Calculated properties

Al2AsBi (P3m1), neutral As interstitial, 36-atom cell
functional: PBE
maximum host-atom displacement: 1.388 Å

Sr2Ba2IrRhO8 (Amm2)
functional: PBEsol
mean atomic volume: 14.4 Å3/atom

SbAsO4, fluorine at the oxygen position (site 3 of 3) in a sheet, sublattice concentration 1/16
functional: PBEsol+D3
total spin magnetic moment of the cell: 1 μ_B
highest spin moment of any atom: 0.380 μ_B

zinc blende ZnO(110) surface, t_film = 8.1 Å
functional: PBEsol
surface formation energy: 1.06 J/m²

B20 PtAl (P213), Pb substituting for Al, 1 in 16
functional: r²SCAN+rVV10
remark: doubtful: it includes the strain energy of another functional's geometry
energy of substitution: 3.17 eV

InSc2GaO6 (R3)
functional: LDA
remark: doubtful: it includes the strain energy of another functional's geometry
E_f: -2.90 eV atom⁻¹

LaYSb2 (R-3m)
functional: PBE
E_f: -1.22 eV atom⁻¹

Bi2Te3 (R-3m), sheet, 3 layers
functional: HSE03
electron affinity χ: 4.43 eV
observed: Bi2Te3 (R-3m): electron affinity 5.2 eV